We ran G0W0@r²SCAN, with spin-orbit coupling where it matters, averaged at 300 K, over all directions on Zr2O(AsO4)2 [Cmce] (start: r²SCAN, carriers: electrons) and found that its average electron effective mass me* from G0W0 is 1.69 m₀.